crystal, space group, case, theory, remark, result
sulphotsumoite (Bi₃Te₂S), -, "Li replacing Bi (Li(Bi)) (next to 6 Te), 1 in 18", rVV10, -, theoretical maximum gap around the Fermi energy 0.211 eV; theoretical HOMO-LUMO energy gap ΔE_HL 0.000 eV
Mg₂Rh, "I4/mcm, no. 140", -, mTASK, -, density of states within about 0.4 eV of the Fermi energy 0.353 states/eV per atom
Sn₅STe₄ (112̄0), "R3̄m, no. 166", 6.6 Å film, DFT (LDA), -, EA 4.4 eV
Hf2TiSiO8, I-4m2, "In substituting for Si, 1 in 4", DFT (r2SCAN), -, lattice parameter a 6.688 Å; lattice constant c 6.325 Å; mean distance between the dopant and its 4 nearest neighbours 2.001 Å; per-atom volume change ΔV/V_0 2.842 %
CaScSb, "P4/nmm, no. 129", "neutral Sc vacancy (V(Sc)), 24-atom cell, from the pure elements", DFT (r2SCAN), -, defect formation enthalpy ΔH_f 1.1 eV
SnGe₃ (110), "Pmm2, no. 25", "10.6 Å film, hydrogen-capped", PET-MAD-S 1.6 (machine-learned potential), -, surface energy referenced to the bulk and molecular H₂ 0.555 J m⁻²
CdZnGeO₄, "Cmcm, no. 63", -, hybrid DFT (HSE06), -, theoretical maximum gap around the Fermi energy 3.078 eV; theoretical HOMO-LUMO energy gap ΔE_HL 3.078 eV
K2TeBr4, I4/mmm, -, PBEsol+D3, -, theoretical band-gap energy 1.4 eV
AgCu₃Al₂, "P3m1, no. 156", -, DFT (r2SCAN), -, lattice parameter a 2.750 Å; lattice constant c 12.59 Å; density ρ 7.099 g/cc; average nearest-neighbour interatomic distance 2.584 Å; minimum nearest-neighbour distance 2.541 Å
CsLaCdTe3, Cmcm, "neutral La vacancy, 36-atom cell", DFT (r2SCAN), -, total spin moment m_s of the cell 1 μB; maximum site-projected spin moment 0.137 μB
TaVMoC₂, "R3m, no. 160", "neutral Mo vacancy (Vac(Mo)), 35-atom cell", HSEsol, -, density of states within about 0.4 eV of the Fermi energy 0.398 states/eV per atom
chalcopyrite AgAlTe₂, -, "Re replacing Ag (Re(Ag)), 1 in 8", DFT (r2SCAN), -, ΔE_sub 4.6 eV
MnCoNi₂ (100), "I4/mmm, no. 139", 3.5 Å film, hybrid DFT (HSE06), -, density of states within about 0.2 eV of the Fermi energy 0.182 states/eV per atom; spin polarisation near the Fermi level 64.35 %; maximum site-projected spin moment 4.220 μB
Lu6In2S11O, P1, -, DFT (r2SCAN), -, V/N 23 Å3/atom
Li₃BaNb₄O₁₂, "Im3̄, no. 204", "neutral Nb vacancy (V(Nb)), 40-atom cell, from the pure elements", MACE-MPA-0 (machine-learned potential), -, defect formation enthalpy ΔH_f 10.7 eV
CaAuSb, "P6₃mc, no. 186", -, hybrid DFT (HSE06), doubtful: it includes the strain energy of another functional's geometry, E_form -0.9 eV atom⁻¹